DFT results

| formula | symmetry | system | theory | result |
|---|---|---|---|---|
| monoclinic Sc$_{3}$Ni$_{7}$P$_{4}$ | C2/m, monoclinic | - | r²SCAN+rVV10 | mean density of states in a window of roughly ±0.4 eV centred on E$_{F}$ 0.579 states/eV per atom |
| cubic Mo$_{3}$Ru | Pm-3n, cubic | point defect Co$_{\mathrm{Ru}}$, with 12.5% cobalt | MGGAC | mean density of states in a window of roughly ±0.4 eV centred on E$_{F}$ 1.016 states/eV per atom; spin polarization ratio near the Fermi energy -0.34 %; net μ$_{spin}$ per cell 3.377 Bohr magnetons; largest atomic spin magnetic moment 1.981 Bohr magnetons |
| tetragonal TiAuAl$_{2}$ | P4/mmm, tetragonal | neutral point defect V$_{\mathrm{Au}}$, 32-atom host supercell | optB88-vdW | mean density of states in a window of roughly ±0.4 eV centred on E$_{F}$ 0.554 states/eV per atom |
| tetragonal Sr$_{2}$RhPtN | P4/mmm, tetragonal | point defect O$_{\mathrm{N}}$, 1 in every 6 substituted | HSE06 | mean density of states in a window of roughly ±0.4 eV centred on E$_{F}$ 0.206 states/eV per atom |
| monoclinic Sr$_{6}$Au$_{9}$Ag$_{3}$Al$_{10}$Cd$_{2}$ | P2, monoclinic | dopants far apart | HSE06 | mean density of states in a window of roughly ±0.4 eV centred on E$_{F}$ 0.393 states/eV per atom |
| BaCa2LaAg4 | R-3m | neutral Ca-on-La antisite, 32-atom cell | PBEsol | mean density of states in a window of roughly ±0.4 eV centred on E$_{F}$ 0.690 states/eV per atom |
| tetragonal Fe$_{3}$CoPtNi$_{3}$ | P4mm, tetragonal | point defect Cu$_{\mathrm{Ni}}$ (next to 4 Fe, 4 Ni and 4 Pt), 1 in every 12 substituted | PBEsol | mean density of states in a window of roughly ±0.4 eV centred on E$_{F}$ 0.962 states/eV per atom; spin polarization ratio near the Fermi energy -30.64 %; net μ$_{spin}$ per cell 46.1 Bohr magnetons; largest atomic spin magnetic moment 2.688 Bohr magnetons |
| trigonal Y$_{3}$PtIn$_{5}$ | P31m, trigonal | - | r²SCAN | mean density of states in a window of roughly ±0.4 eV centred on E$_{F}$ 0.281 states/eV per atom |